Relaxed structures from a DFT study of the reaction WCl* → W* + Cl* on Si-terminated tetragonal WSi2(112) precovered with 14.5 O per nm²

They can include metastable forms and reference structures, such as a clean host or a free molecule. Learned potentials proposed many of the starting structures, and made any amorphous part.

A slab (O18Si60W24), relaxed in rev-vdW-DF2 with the first 48 atoms held:
102
Lattice="12.8777 0 0 -3.2607 9.6582 0 0 0 25" pbc="T T F"
Si 3.079 3.092 6
Si 9.518 3.092 6
Si -0.154 6.311 6
Si 6.285 6.311 6
Si 3.051 9.531 6
Si 9.49 9.531 6
Si 5.51 2.3 6.67
Si 11.949 2.3 6.67
Si 2.276 5.519 6.67
Si 8.715 5.519 6.67
Si -0.957 8.739 6.67
Si 5.482 8.739 6.67
W 1.479 1.485 7.322
W 7.918 1.485 7.322
W 4.685 4.705 7.322
W 11.124 4.705 7.322
W 1.451 7.924 7.322
W 7.89 7.924 7.322
Si 3.887 0.671 7.973
Si 10.326 0.671 7.973
Si 0.654 3.89 7.973
Si 7.093 3.89 7.973
Si 3.86 7.109 7.973
Si 10.299 7.109 7.973
Si 3.085 3.098 8.643
Si 9.524 3.098 8.643
Si -0.148 6.317 8.643
Si 6.29 6.317 8.643
Si 3.057 9.537 8.643
Si 9.496 9.537 8.643
W 5.493 2.283 9.294
W 11.932 2.283 9.294
W 2.26 5.503 9.294
W 8.699 5.503 9.294
W -0.973 8.722 9.294
W 5.465 8.722 9.294
Si 1.462 1.468 9.946
Si 7.901 1.468 9.946
Si 4.668 4.688 9.946
Si 11.107 4.688 9.946
Si 1.435 7.907 9.946
Si 7.874 7.907 9.946
Si 3.893 0.676 10.616
Si 10.332 0.676 10.616
Si 0.66 3.896 10.616
Si 7.099 3.896 10.616
Si 3.866 7.115 10.616
Si 10.304 7.115 10.616
W 3.088 3.077 11.247
W 9.522 3.103 11.193
W -0.149 6.319 11.19
W 6.264 6.332 11.21
W 3.071 9.519 11.209
W 9.456 9.516 11.325
Si 8.753 5.492 11.937
Si 5.508 2.317 12.048
Si 11.858 2.286 12.005
Si 2.199 5.464 12.009
Si -0.933 8.718 12.039
Si 5.401 8.682 12.06
Si 4.776 4.707 12.446
Si 8.048 1.58 12.523
Si 7.795 7.914 12.53
Si 11.223 4.797 12.577
Si 1.584 7.949 12.583
Si 1.627 1.549 12.676
W 0.58 3.898 13.143
W 4.033 0.65 13.171
W 10.261 0.657 13.234
W 7.148 3.909 13.178
W 10.334 7.137 13.204
W 3.817 7.042 13.289
O 8.111 7.46 14.149
Si -2.583 9.456 14.41
O 5.978 0.563 14.481
Si -0.465 2.01 14.46
O 9.166 3.949 14.621
O 6.724 5.166 14.641
O -0.625 7.074 14.609
O 3.354 5.82 14.744
O 6.255 9.469 14.824
Si 9.257 2.326 14.857
Si -0.025 8.658 14.947
Si 6.567 2.112 14.966
Si 2.141 4.673 15.005
Si -0.235 5.431 15.036
Si 3.861 2.273 15.1
Si 9.9 5.417 15.113
Si 2.78 8.642 15.126
O 10.861 2 15.226
Si 5.243 8.221 15.243
Si 7.415 6.442 15.327
O -1.405 9.345 15.624
O 7.988 1.936 15.844
O 2.889 3.391 15.759
O 5.278 2.523 15.927
O -1.602 5.057 15.928
O 1.323 8.425 15.905
O 1.081 5.429 16.057
O 6.275 7.269 16.123
O 8.75 6.01 16.162
O 4.007 8.703 16.244
